DFT results

DFT-r2SCAN gives Cs₂ZnTiS₄ in Fddd a mass per unit volume of 3.36 g/cm³, a formation energy with respect to competing phases of -15 meV atom⁻¹ and an E_coh per atom of 3.89 eV per atom.

DFT-PBEsol gives MgPt₃ in Pm3̄m a mass per unit volume of 16.93 g/cm³ and an electronic density of states at the Fermi level N(E_F) of 0.92 per eV per atom.

DFT-r2SCAN predicts that Sr-åkermanite (distrontium magnesium disilicate) in P4̄2₁m has a mass per unit volume of 3.69 g/cm³, a formation energy with respect to competing phases of -18 meV atom⁻¹ and an E_coh per atom of 6.11 eV per atom.

DFT-r2SCAN predicts that silicon(IV) oxide in I4̄3m has a mass per unit volume of 1.78 g/cm³, a formation energy with respect to competing phases of 16 meV atom⁻¹ and an E_coh per atom of 6.46 eV per atom. As measured, SiO2 (hexagonal quartz-like) has a density of 2.65 g/cm³. As measured, SiO2 (phase not stated) has a cohesive energy of 6.43 eV per atom (heats of formation).

DFT-r2SCAN predicts that BiReO₄ in Cmcm has a mass per unit volume of 9.56 g/cm³, a formation energy with respect to competing phases of 3 meV atom⁻¹, an E_coh per atom of 5.11 eV per atom and an electronic density of states at the Fermi level N(E_F) of 0.19 per eV per atom.

DFT-r2SCAN gives Zr₈Sn in I4/mmm a mass per unit volume of 6.83 g/cm³, a formation energy with respect to competing phases of 33 meV atom⁻¹, an E_coh per atom of 5.57 eV per atom and an electronic density of states at the Fermi level N(E_F) of 0.99 per eV per atom.

r2SCAN+rVV10 gives AuAl2Te4 in P-3m1 a mass per unit volume of 5.94 g/cm³, a formation energy with respect to competing phases of 113 meV atom⁻¹, an E_coh per atom of 3.33 eV per atom and an electronic density of states at the Fermi level N(E_F) of 0.26 per eV per atom.

DFT-r2SCAN predicts that Ag₂Nb₃AsS₆ in Amm2 has a mass per unit volume of 5.47 g/cm³, a formation energy with respect to competing phases of 62 meV atom⁻¹, an E_coh per atom of 4.68 eV per atom and an electronic density of states at the Fermi level N(E_F) of 0.58 per eV per atom.

DFT-r2SCAN gives zinc monoxide in Immm a mass per unit volume of 6.02 g/cm³, a formation energy with respect to competing phases of 86 meV atom⁻¹ and an E_coh per atom of 3.68 eV per atom. In experiments on ZnO (P63mc), the density is 5.606 g/cm³ (bulk) and the cohesive energy is 173.8 kcal/mol.

DFT-r2SCAN gives cadmium orthoborate in R3̄c a mass per unit volume of 6.06 g/cm³, a formation energy with respect to competing phases of 55 meV atom⁻¹ and an E_coh per atom of 4.83 eV per atom.

DFT-r2SCAN gives spinel zinc aluminum sulfide a mass per unit volume of 3.27 g/cm³, a formation energy with respect to competing phases of -27 meV atom⁻¹ and an E_coh per atom of 4.13 eV per atom. Measurements on it find a density of 3.306 g/cm³ (spinel, calculated from lattice parameter).

DFT-r2SCAN predicts that ScTaC in Imma has a mass per unit volume of 8.56 g/cm³, a formation energy with respect to competing phases of 57 meV atom⁻¹, an E_coh per atom of 7.12 eV per atom and an electronic density of states at the Fermi level N(E_F) of 0.25 per eV per atom.

r2SCAN+rVV10 predicts that HgBe₃Te₄ in P4̄m2 has a mass per unit volume of 6.09 g/cm³, a formation energy with respect to competing phases of 40 meV atom⁻¹ and an E_coh per atom of 3.15 eV per atom.

DFT-r2SCAN gives Ba2GeO4 in C2/m a mass per unit volume of 5.68 g/cm³, a formation energy with respect to competing phases of 32 meV atom⁻¹ and an E_coh per atom of 5.45 eV per atom. As measured, Ba2GeO4 (orthorhombic, Pnma) has a density of 5.71 g/cm³.

r2SCAN+rVV10 predicts that AgZnAlTe₃ in Cm has a mass per unit volume of 5.46 g/cm³, a formation energy with respect to competing phases of 17 meV atom⁻¹ and an E_coh per atom of 3.11 eV per atom.

r2SCAN+rVV10 gives K2Na4(O2)3 in Pbca a mass per unit volume of 2.55 g/cm³, a formation energy with respect to competing phases of 17 meV atom⁻¹ and an E_coh per atom of 3.17 eV per atom.